Computed values

formula; symmetry; theory; remark; energy of mixing from Sn3Si4C3 and Ge3Si4C3 in the Cm structure [meV/atom]
C3 Ge1 Si4 Sn2; Cm, No. 8; DFT-r2SCAN; doubtful: the cell and its end members may not have kept one structure; 1.912